Calculated properties

rock-salt KBr [Fm-3m]; HSE06; maximum phonon frequency at Γ with the non-analytical term correction: 156 cm^-1; LO(Γ) frequency: 156 cm^-1; vs experiment: zone-centre LO phonon = 167 cm⁻¹ (NaCl structure, 90 K, inelastic neutron scattering)
rock-salt BaO [Fm-3m]; r²SCANh; maximum phonon frequency at Γ with the non-analytical term correction: 412 cm^-1; LO(Γ) frequency: 412 cm^-1; vs experiment: zone-centre LO phonon = 440 cm⁻¹
rock-salt NaF [Fm-3m]; RPBE; maximum phonon frequency at Γ with the non-analytical term correction: 371 cm^-1; LO(Γ) frequency: 371 cm^-1; vs experiment: zone-centre LO phonon = 418 cm⁻¹ (cubic)
normal spinel Al2MgO4; B3LYP; maximum phonon frequency at Γ with the non-analytical term correction: 849 cm^-1
CuAs2O4 [P42/mbc]; HSE06+D3; maximum phonon frequency at Γ with the non-analytical term correction: 837 cm^-1
1T-VSe2; PBE+U (remark: the same as without the splitting, since it is a metal in PBE+U); maximum phonon frequency at Γ with the non-analytical term correction: 283 cm^-1
Pb2KCl5 [P21/c]; r²SCANh (remark: it relaxed far from the starting structure); maximum phonon frequency at Γ with the non-analytical term correction: 229 cm^-1
gamma-CuI; HSEsol; maximum phonon frequency at Γ with the non-analytical term correction: 152 cm^-1; LO(Γ) frequency: 152 cm^-1; vs experiment: zone-centre LO phonon = 150 cm⁻¹
orthorhombic K3SbS4; r²SCAN+D3; maximum phonon frequency at Γ with the non-analytical term correction: 390 cm^-1
zinc-blende BP; r2SCAN; maximum phonon frequency at Γ with the non-analytical term correction: 821 cm^-1; LO(Γ) frequency: 821 cm^-1; vs experiment: zone-centre LO phonon = 102 meV
TiS3 [P21/m]; HSE06; maximum phonon frequency at Γ with the non-analytical term correction: 592 cm^-1
rock-salt EuS; BLYP (remark: the same as without the splitting, since it is a metal in BLYP); maximum phonon frequency at Γ with the non-analytical term correction: 170 cm^-1; vs experiment: zone-centre LO phonon = 278 cm⁻¹ (cubic, 2 K, IR measurement)